{"formula": "dimerized Si(100)-(2×1) with one terminal Si-H bond per dimer atom", "case": "etch step (*Si)2(*SiH)Si(NH2) + HCl(g) → (*Si)2SiCl(NH2) + *SiH2 (HCl breaking the Si-Si dimer bond), 1.18 nm² cell", "xc": "transition-state theory on HSE06-D3(BJ)//r2SCAN+rVV10", "remark": "r2SCAN+rVV10 missed its lab check on barriers; a higher saddle may lie on the way; a proton is already shared or passed in the adsorbed state", "log10 of the rate constant of crossing the barrier in s⁻¹ (from the adsorbed state, 25 °C)": -10.3, "log10 of the rate constant of crossing the barrier in s⁻¹ (from the adsorbed state, 250 °C)": -0.1, "log10 of the rate constant of crossing the barrier in s⁻¹ (from the adsorbed state, 600 °C)": 5.5}
{"formula": "hydroxylated α-Al2O3(0001) (5.1 terminal OH nm⁻², 5.1 bridging OH nm⁻²)", "case": "reaction O-H* + InMe3 → O-InMe2* + CH4 (first ligand exchange), 1.37 nm² cell", "xc": "transition-state theory on HSE06-D3(BJ)//r2SCAN+rVV10", "remark": "r2SCAN+rVV10 missed its lab check on barriers", "log10 of the rate constant of crossing the barrier in s⁻¹ (from the adsorbed state, 300 °C)": 8.1, "log10 of the rate constant of crossing the barrier in s⁻¹ (from the adsorbed state, 400 °C)": 8.8}
{"formula": "SiO2(101) (α-cristobalite, 4.9 single silanols/nm²)", "case": "reaction Ga-O-H* + SiMe3(NMe2) → Ga-O-SiMe3* + HNMe2 (next cycle's ligand exchange; following O-H* + GaMe3 → O-GaMe2* + CH4 and then O-GaMe2* + H2O → O-GaMe(OH)* + CH4 and then O-GaMe(OH)* + H2O → O-Ga(OH)2* + CH4; the grafted Ga is bonded to one O and one OH of the surface), 1.63 nm² cell", "xc": "transition-state theory on rev-vdW-DF2//r2SCAN+rVV10", "remark": "r2SCAN+rVV10 missed its lab check on barriers; a higher saddle may lie on the way; the barrier may be largely the molecule's release from another site; the starting surface has a lower form", "log10 of the rate constant of crossing the barrier in s⁻¹ (from the adsorbed state, 100 °C)": -4.0, "log10 of the rate constant of crossing the barrier in s⁻¹ (from the adsorbed state, 200 °C)": -0.7, "log10 of the rate constant of crossing the barrier in s⁻¹ (from the adsorbed state, 300 °C)": 1.5, "log10 of the rate constant of crossing the barrier in s⁻¹ (from the adsorbed state, 400 °C)": 3.0}
{"formula": "hydroxylated monoclinic HfO2(001) surface bearing 7.6 bridging OH per nm²", "case": "reaction O-H* + O-GaMe2* → (O)2GaMe* + CH4 (later ligand exchange; following O-H* + GaMe3 → O-GaMe2* + CH4; the grafted Ga is bonded to two O of the surface), 1.06 nm² cell", "xc": "transition-state theory on RPBE//r2SCAN+rVV10", "remark": "r2SCAN+rVV10 missed its lab check on barriers; may be largely strain", "log10 of the rate constant of crossing the barrier in s⁻¹ (100 °C)": -6.2, "log10 of the rate constant of crossing the barrier in s⁻¹ (200 °C)": -2.3, "log10 of the rate constant of crossing the barrier in s⁻¹ (300 °C)": 0.2, "log10 of the rate constant of crossing the barrier in s⁻¹ (400 °C)": 2.0}
{"formula": "otherwise clean Ge(001)-(2×1) surface", "case": "reaction SiCl3* → SiCl2* + Cl* (decomposition of an adsorbed fragment; the group's Cl moves to a surface Ge atom that is bonded to its site, and its Si atom bonds to a surface Ge atom that is bonded to its site) at neighbouring atoms of two dimers in one row (Ge-SiCl3 and Ge-Cl), 2.56 nm² cell", "xc": "transition-state theory on rev-vdW-DF2//r2SCAN+rVV10", "remark": "r2SCAN+rVV10 missed its lab check on barriers; a state with two lone dangling bonds may have a lower, spin-polarized form", "log10 of the rate constant of crossing the barrier in s⁻¹ (300 °C)": 4.8, "log10 of the rate constant of crossing the barrier in s⁻¹ (400 °C)": 6.0, "log10 of the rate constant of crossing the barrier in s⁻¹ (500 °C)": 6.9}
{"formula": "amorphous Si3N4 with 4.3 NH2 and 4.3 NH per nm²", "case": "reaction NH2* + H2S → SH* + NH3 (surface group's replacement), 1.16 nm² cell", "xc": "transition-state theory on r2SCAN+rVV10", "remark": "not checked against measurements; a higher saddle may lie on the way; its edge-sharing tetrahedra may be unusually reactive; one patch of a glass that a learned potential made", "log10 of the rate constant of crossing the barrier in s⁻¹ (from the adsorbed state, 300 °C)": 2.2, "log10 of the rate constant of crossing the barrier in s⁻¹ (from the adsorbed state, 400 °C)": 3.6}